Simulation summary

[r2SCAN meta-GGA] amorphous Co0.53Fe0.27Zr0.14Si0.06 alloy (remark: a learned potential made the glass; some cells are partly ordered): harmonic specific heat at 500 K = 0.399 J/g·K, harmonic specific heat at 600 K = 0.402 J/g·K